thermal ALD of Ir on Ir(111) from Ir(CH2CHCH2)3, then O2, then H2 (doses: 10 Pa for 2 s then 100 Pa for 10 s then 100 Pa for 10 s, with 5 s purges) was studied in a mean-field microkinetic model on optB88-vdW//rev-vdW-DF2 (worse than guessing on published processes) (remark: this model missed its lab check; the precursor already loosens a ligand as it lands; the model has no sink for the precursor's carbon, so any that stays limits growth; no growth of Ir; that may be false, as this functional puts deposition too far uphill; the outcome rests on a by-product's vapour pressure, which is very unsure), where its net growth per cycle of iridium at a deposition temperature of 400 °C equals -0.039 atoms/nm².